Calculated properties

LAK with a full core hole on r2SCAN geometries gives an O atom (neighbours Ga at 1.87 Å (which has 4 O), Ga at 1.91 Å (6 O), In at 2.02 Å (4 O)) in amorphous In-Ga-Zn-O (In:Ga:Zn = 1:4:1) (quenched sample no. 6, free of defects, convolved with a 1 eV broadening function, energies calibrated on the observed peak of ZnO) (remark: such values missed their lab check; a learned potential made the glass) an oxygen K-edge photoabsorption onset (defined by σ reaching 0.25 Mb) of 531.57 eV, a center of mass of the O K-edge XAS spectrum between 528 and 548 eV of 539.01 eV, a X-ray absorption peak energy Ep (O K edge, 1st of 4 peaks) of 535.2 eV, an O K-edge photoabsorption peak location (no. 2 of 4) of 538.0 eV, a hν at O K-edge XAS peak 3 of 4 of 541.5 eV and a location of the 4th of 4 maxima in the O K-edge absorption cross-section of 543.5 eV.

DFT-PBEsol predicts that a 2-atom Re cluster on bare AlN(10-10) (lowest form found, unreacted with the surface) (remark: the same calculation in r2SCAN+rVV10 missed its lab check) has an energy per atom to break the cluster up completely into isolated adatoms on the surface of 1.75 eV, a reaction energy for cluster(N) → cluster(N−1) + isolated adatom, all adsorbed of 3.49 eV, an E/atom above the bulk metal of 3.64 eV and an average energy per atom needed to remove all atoms of the cluster from the surface to vacuum as free atoms of 5.15 eV.

r2SCAN+rVV10 predicts that the etch step COF2(g) → COF (on 1 Al and 1 O) + F (on 1 Al), with the surface's O-Al parted (COF2 breaking its C-F bond) on bare amorphous Al2O3 (1.11 nm² cell) (remark: one patch of a glass that a learned potential made; the saddle covers only a later part of the step; charges from the smooth valence density) has a total Bader charge of the gas-derived atoms at the transition state of -0.34 e.

ωB97M-V/C-PCM//B3LYP-D4 gives the aq. reaction producing HCl + SiH₂(OH)(OSiH₃) from HOCl + SiH₂(OH)(SiH₃) (1 M in pure H2O, no dissociation, no explicit solvent waters) (remark: checked against only a few measurements) a ΔrG(25 °C) of -457.2 kJ mol⁻¹.

r2SCAN+rVV10//rev-vdW-DF2 predicts that cyclo[C(CH₃)(SiCl₂)CHCHCHCH]* → cyclo[C(CH₃)(SiCl)CHCHCHCH]* + Cl* on the Si-terminated ZrSi₂(021) surface (axes c < a < b) (remark: the same calculation in rev-vdW-DF2 missed its lab check) has an intrinsic activation energy of the surface step, from the adsorbed reactant of 0.51 eV.

r2SCAN+rVV10 on rev-vdW-DF2 geometries predicts that an ordered monolayer of the thiol C10H5F17S (R-SH → RS* + H*, R = 1H,1H,2H,2H-perfluorodecyl, H* on a surface anion) on uncoated rutile-phase GeO₂(110) (surface density 3.74 molecules per nm², 2 in each cell) (remark: not checked against measurements; sensitive to the slab's thickness) has a reaction energy per molecule relative to the uncoated surface and gas-phase molecules (negative = favorable) of -2.19 eV.

ωB97M-V/C-PCM//B3LYP-D4 gives the aqueous cleavage of the Si-O bond of Si(OSiH3)2F-OSiH3 (a cluster model of SiO2) by water (helped by acetic acid) (3 further explicit waters, etchant at 1 mol/L, associative path) (remark: this method missed its lab check; the change with temperature is unreliable) a log10 of the per-bond transition state theory rate in s⁻¹ at 80 °C in 1 M etchant of -0.2.

RPBE predicts that a 3-atom Sb cluster on Ru(0001), with a quarter layer of O in hcp hollows (2×2) (lowest form found, unreacted with the surface) (remark: the same calculation in r2SCAN+rVV10 missed its lab check) has an energy per atom to break the cluster up completely into isolated adatoms on the surface of -0.10 eV and an average energy per atom needed to remove all atoms of the cluster from the surface to vacuum as free atoms of 3.22 eV.

HSE06 ΔSCF gives an O atom (bonded to 1 Ga at 1.83 Å and 2 Zn at 1.91 to 1.97 Å; 4.8 Å from the defect's centre; 1.4 Å into the amorphous InGaZnO4 from the interface) at an O vacancy (charge 0; 2.4 Å into the amorphous InGaZnO4 from the interface) in a stack of HfO₂ on InGaZnO₄ (both amorphous) (remark: atoms' shifts narrowly missed their lab check; one small model of the interface; includes a wider rearrangement of the stack; atoms move off their sites; not converged with the cell's size) an O 1s BE shift vs. the same atom without the defect of -0.16 eV.

ωB97M-V//r2SCAN+rVV10 with a CCSD(T) cluster correction gives the ligand transfer F* + In(CH3)3 → CH3* + InF(CH3)2, which hands CH3 to a top Si atom (originally bonded to 3 O and 1 F) on a-SiO₂ with 4.1 F/nm² (in-plane supercell area: 1.45 nm2) (remark: not checked against measurements; one patch of a glass that a learned potential made; the surface is metastable, as it has a lower form) an initial-state adsorption energy E_ads (negative values indicate binding) of -0.70 eV, a reaction energy at infinite separation of both reactants and products of 0.22 eV, an energy of the adsorbed products relative to the separated reactants, before desorption of -0.48 eV and a product desorption energy of 0.71 eV.

DFT-HSE06 gives molybdenum at the silicon position (MoSi) in 4H-silicon carbide in P6₃mc (4H polytype, quasi-cubic silicon site, +1 charge state, spin-1/2, approximately Cs symmetry) a net spin magnetization summed over all C sites of 0.08 electrons, a net spin magnetization summed over all Mo sites of 0.79 electrons and a net spin magnetization summed over all Si sites of 0.13 electrons.

ωB97X-D3(BJ) predicts that the saddle point for the gas-phase Ta(CH₃)₃Cl₂ + HCOOH → Ta(HCOO)(CH₃)₃Cl + HCl protonolysis reaction (along the singlet reaction coordinate) has an absolute frequency of the imaginary mode of 178 cm⁻¹ and a Hirshfeld group charge Q of the atoms originating from the first reactant of 0.01 e.

RPBE//r2SCAN+rVV10 gives the removal of one surface atom as NF3(g) on (100) face of cubic TaN carrying 10.4 adsorbed fluorine atoms per nm², with no adsorbates beforehand (in-plane supercell area: 0.77 nm2) (remark: not checked against measurements; an upper bound; r2SCAN+rVV10's magnetism here may be an artefact; the starting surface has a lower form) an E_rem, lowest value among the sites found, any ligands sourced from the surface of 11.95 eV.

r2SCAN+rVV10 predicts that wz-ZnO with Si and compensating vacancies on 2.08% and 2.08% of the cation lattice sites, respectively (unstressed, one Zn₄₆SiO₄₈ SQS, uniform polarity inversion across the flat-layer hexagonal state) (remark: this method missed its lab check; real films switch at far lower fields) has an Ec,int from the path's maximum slope, forward direction of 17.3 MV/cm and a homogeneous-switching coercive field from the path's steepest slope, backward of 17.3 MV/cm.

PBE0-D3(BJ)//ωB97X-D3(BJ) predicts that gaseous V(NtBu)F3 (name: (tert-butylimido)trifluorovanadium) (remark: not checked against measurements; the double hybrid and the other functionals disagree) has a first vertical ionization energy of 10.41 eV.

RPBE on rescaled r2SCAN geometries gives an interstitial helium atom (Heᵢ) in cubic Pt (platinum) in Fm3̄m (preferred site, He(g) reference state) (remark: not checked against measurements; run without spin, though r2SCAN would give the crystal moments) an E_sol (no ZPE) of 4.99 eV and a solution energy including r2SCAN zero-point energy of 5.10 eV.

r2SCAN on r2SCAN+rVV10 geometries gives a C atom (bonded to 3 H and C; one of 6 alike) of intact adsorbed W(NtBu)2(NMe2)2 on clean NiSi(010) surface (indexed in Pnma with b as the shortest axis) (0.44 nm⁻² coverage) (remark: the thin slab distorts; the surface is metastable, as it has a lower form; partly dissociated, with a bond stretched by over 18%) an initial-state Bader charge of C (no core hole) of 0.03 e and a CLS_max − CLS_min for C 1s over like atoms (initial state) of 0.46 eV.

DFT-r2SCAN gives a Si vacancy near the interface of HfO2/SiO2 on Si(110) (4.4 Å into the Si from interface 1, the upper (110) face of Si against SiO2, at a site bonded to 4 Si) (remark: one site in one model; a nearby site is lower; a lower state of another sort isn't counted; the same calculation in HSE06 missed its lab check) a defect level (0/-1) above EV of silicon of 0.41 eV and a defect level (-1/-2) above EV of silicon of 0.72 eV.

DFT-r2SCAN gives an O atom (bonded to 1 Ga and 2 Zn at 1.84 to 1.96 Å) in amorphous In-Ga-Zn-O (In:Ga:Zn = 1:2:1) (quenched structure 8, no defects) (remark: such values missed their lab check; a learned potential made the glass) an oxygen-17 quadrupolar coupling C_Q of 4.72 MHz and a η (EFG) of 0.88.

ωB97X-D3(BJ) gives the transition state of the gas-phase ligand exchange SiH3OCH3 + BH3 → SiH4 + BH2OCH3 (singlet path) a r(B–O) for the bond being formed of 1.48 angstrom and a MBO of the forming B–O bond of 0.84.

r2SCAN-D4/SMD//B3LYP-D4 gives the aqueous cleavage of the Si-Br bond of Si(SiH3)3-Br (a cluster model of silicon after a halogen's etch) by OH⁻ (1 further explicit water, etchant at 1 mol/L, direct path with no adduct) (remark: this method missed its lab check; with so few waters the separated reactants lie too high, so the etchant seems too reactive) a ΔG(separated reactants → reactant complex) at 25 °C of 29.2 kJ mol⁻¹ and a product-complex free energy at 25 °C, referenced to the free reactants of -115.7 kJ mol⁻¹.

DFT-HSE06 gives N on O's site near the interface of amorphous SiO2 on amorphous InGaZnO4 (6.5 Å into the amorphous InGaZnO4 from interface 1, at a site bonded to 1 Ga + 1 In + 1 Zn) (remark: one site in one model; a metastable level; the glass itself may hold the carrier; includes a wider rearrangement of the stack; not converged with the cell's size; an unsure charge correction; this method missed its lab check; includes rebonding) an unrelaxed trap level (+2 → +3, initial-state geometry) above the valence band top of amorphous InGaZnO₄ of -0.10 eV, an E_rel (q: +2 → +3, after the vertical transition) of 2.35 eV and a mass-weighted structural difference between the equilibrium geometries in charge states +3 and +2 of 39.5 amu^½ Å.

RPBE//r2SCAN+rVV10 gives the reaction NH2(surface) + 1/2 Br2(g) → Br(surface) + 1/2 N2(g) + H2(g) on β-Si₃N₄(101̄0) with surface densities of 4.5 nm⁻² NH₂ and 4.5 nm⁻² NH, following replacement of 3.0 nm⁻² NH₂ with Br (in-plane supercell area: 1.32 nm2) (remark: not checked against measurements) a mean reaction energy between zero coverage and this coverage of 0.26 eV.

HSE06 ΔSCF on r2SCAN+rVV10 geometries predicts that a Ga atom (in C4H10GaO; bonded to O and C, and to 2 O of the surface) of the adsorbed product of the step O-GaEt2* + N2O → O-GaEt(OEt)* + N2 (earlier: GaEt3 binds at O-H and loses Et as C2H6) on hydroxylated β-Ga2O3(010), with 5.8 terminal OH and 5.8 bridging OH per nm² (coverage 0.73 per nm²) (remark: its lab check passed, but had no case like this; its calibration, in a metal, may not carry over; the product may have lower forms) has a Ga 2p3/2 core-level binding energy (CLBE, from the surface's pre-adsorption vacuum level, aligned to one measured peak) of 1123.03 eV.

binary-encounter-Bethe (BEB) theory on Hartree-Fock orbitals with an ωB97M-V threshold predicts that gaseous SiMe2F2 (name: difluorodimethylsilane) (remark: this method missed its lab check) has a maximum total electron-impact ionization cross section of 9.64 Å².

DFT-r2SCAN gives interstitial F in a non-crystalline In-Ga-Zn mixed oxide (In:Ga:Zn = 2:1:3 by moles of metal) (mean value over the sites) (remark: a learned potential made the glass; not checked against measurements; a lower hop is often missed; one hop doesn't show how mobile it is) a minimum Ea for a single F hop (q = -1) of 0.92 eV.

r2SCAN with HSE06 band edges predicts that interstitial Pd in zinc-blende ZnS in F-43m (remark: a lower state may be missing; less sure for a partly filled d or f shell; a charge may not be stable; the host's gap may be too narrow) has a (+1/+2) level relative to the valence band maximum of 0.25 eV and a (+1/+2) level's depth below the conduction band minimum of 3.13 eV.

rev-vdW-DF2 gives Ir(acac)(CO)2 adsorbed on Ir(211) precovered with 7.7 CO per nm² (1.82 nm² cell, acac: acetylacetonate) (remark: an adsorbed state may be short-lived; it may split as it lands) a shortest adsorbate-surface Ir-Ir bond length of 2.62 angstrom, a nearest surface Ir distance from adsorbate O of 2.14 angstrom, a nearest surface Ir distance from adsorbate C of 1.98 angstrom, a longest intra-adsorbate C-C bond length of 1.50 angstrom, a longest C-O bond length in the adsorbate of 1.28 angstrom and an internal Ir-O bond length of the adsorbate of 2.15 angstrom.

HSE06 ΔSCF on r2SCAN+rVV10 geometries predicts that an N atom (bonded to 2 C and Zr; one of 2 alike) of intact adsorbed Zr(NMe2)4 on clean Ge(100)-p(2×2) with buckled dimers (0.78 nm⁻² coverage) (remark: its lab check passed, but had no case like this) has a N 1s core-level binding energy (CLBE, from the surface's pre-adsorption vacuum level, aligned to one measured peak) of 402.93 eV.

r2SCAN ΔSCF on r2SCAN+rVV10 geometries gives a Cl atom (bonded to Hf) of intact adsorbed HfCl4 on hydroxylated wurtzite ZnO(0001) surface with 5.6 OH per nm² in bridge sites (0.92 nm⁻² coverage) (remark: its lab check passed, but had no case like this; the slab has an unscreened polarization field; the slab's own field lowers the top's lines by roughly 0.2 eV against the substrate's; a bond of the surface opens) a Cl 2p3/2 core-level binding energy (CLBE, from the surface's pre-adsorption vacuum level, aligned to one measured peak) of 202.55 eV.

r2SCAN+rVV10 gives Hf₀.₅Zr₀.₅O₂:Sr (Pca2₁, 3.12% cation-site substitution, 1.56% of O sites vacant for charge balance) ((111) film biaxially strained by -2%, one Zr₁₆Hf₁₅SrO₆₃ SQS, P reversal in 32 f.u., lowest path found, path unconstrained) a volume per cation at the transition state of 33.27 Å3 and a calculated band gap Eg (at the transition state) of 4.16 eV.

HISS predicts that the fluorine–oxygen complex (Fᵢ–Oᵢ) in diamond cubic silicon in Fd3̄m (total magnetic moment 0 μB for q = +1 and 1 μB for q = 0) (remark: one charge is never the lowest (negative U)) has a generalised configuration coordinate offset ΔQ between the +1 and 0 charge states of 2.88 amu^½ Å and a ΔR_max between charge states +1 and 0 of 0.43 angstrom.